{"formula": "AuCu3-type Sn₃Yb(111)", "case": "10.7 Å thick layer", "xc": "LDA (VWN)", "near-Fermi-level density of states (DOS, window half-width ≈ 0.2 eV) [states/eV per atom]": 0.667}
{"formula": "Co₃Ir₆ScZr₂", "sg": "C2/m", "xc": "r²SCAN", "avg. distance from Zr to its 12 NNs [Å]": 2.771, "avg. distance from Sc to its 12 NNs [Å]": 2.762}
{"formula": "ordered MoSe₀.₅S₁.₅", "sg": "Pm", "xc": "HSE06+D3", "calculated smallest direct gap [eV]": 2.126}
{"formula": "W₄Ta₂CN₅", "sg": "P3m1", "case": "Ti_{W} (site 1 of 4), dopant: Ti, 25%", "xc": "vdW-DF2", "near-Fermi-level density of states (DOS, window half-width ≈ 0.4 eV) [states/eV per atom]": 0.378}